{"compound": "Ga2STe2", "space_group": "I41md", "method": "MACE-MPA-0 (machine-learned potential)", "frequency of the lowest Γ-point optical mode (negative values denote imaginary frequencies) [cm⁻¹]": 45.06}
{"compound": "MgAs2O6", "space_group": "P-31m", "method": "QSGW", "theoretical minimum vertical band gap [eV]": 7.219}
{"compound": "CaGe3S4", "space_group": "Pm", "method": "r²SCAN+rVV10", "remark": "doubtful: this method may have relaxed the cell to another structure than the given one; without LO-TO splitting", "top zone-centre optical mode [cm⁻¹]": 350}
{"compound": "Bi2Ge2O7", "space_group": "C2/m", "method": "DFT-HSE06", "theoretical band-gap energy [eV]": 3.15}